Calculated properties

scalar-relativistic ωB97M-V run on free pair of neutral lutetium and rhenium atoms, lowest state found, E(AB) − E(A) − E(B) (remark: not checked against measurements) finished: interaction energy (0.4 Å apart) = 10124.4 eV, interaction energy (0.45 Å apart) = 7056.9 eV, interaction energy (0.5 Å apart) = 4964.1 eV, interaction energy (0.6 Å apart) = 2521.9 eV, interaction energy (0.7 Å apart) = 1348.7 eV, interaction energy (0.8 Å apart) = 758.2 eV
scalar-relativistic LDA run on an isolated pair of neutral Ta and Hg atoms, lowest electronic state found, relative to the separate atoms (remark: not checked against measurements) finished: interaction energy (0.45 Å apart) = 7684.0 eV, interaction energy (0.5 Å apart) = 5384.1 eV, interaction energy (0.6 Å apart) = 2740.9 eV, interaction energy (0.7 Å apart) = 1510.2 eV, interaction energy (0.8 Å apart) = 869.5 eV, interaction energy (0.9 Å apart) = 517.4 eV
scalar-relativistic CCSD(T) run on an isolated pair of neutral Hf and Hg atoms, lowest electronic state found, relative to the separate atoms (remark: not checked against measurements) finished: interaction energy (0.9 Å apart) = 512.6 eV, interaction energy (1 Å apart) = 314.9 eV
scalar-relativistic MP2 run on free pair of neutral technetium and rhenium atoms, lowest state found, E(AB) − E(A) − E(B) (remark: not checked against measurements; lacks spin-orbit coupling, which matters here) finished: interaction energy (1.3 Å apart) = 44.39 eV, interaction energy (1.4 Å apart) = 23.04 eV